Simulation summary

Calculations on S on Se's site in MgZn7Se8 [F-43m] (an ordered alloy, on the 16e site with 3 Zn + 1 Mg neighbours at a mean 2.47 Å) with DFT-r2SCAN yield a Q_Bader(S), q = 0 of -1.14 e.